DFT results

When Mo3ReTe8 [Pmm2] is calculated with PBE (remark: doubtful: it includes the strain energy of another functional's geometry), the formation energy is -0.08 eV per atom. We ran r²SCAN on Ga6NP2As3 [Cm] and found that its formation energy is -0.36 eV per atom. We ran PET-OMAD-S (machine-learned potential) on ordered In0.4Ga0.4Al0.2As [R3m] and found that its formation energy is -0.26 eV per atom. When Ag2LuB6 [Cmmm] is calculated with revPBE (remark: doubtful: it includes the strain energy of another functional's geometry), the formation energy is 0.11 eV per atom. When Li4C2P3N [Amm2] is calculated with PBEsol, the formation energy is -0.12 eV per atom. We ran PET-OMat-S (machine-learned potential) on Ta4CN [P21/m] and found that its formation energy is -0.75 eV per atom. We ran PET-OMat-S (machine-learned potential) on Th5Bi3 [P63/mcm] and found that its formation energy is -0.42 eV per atom. When ScAlP2 [P3m1] is calculated with PBEsol, the formation energy is -0.69 eV per atom.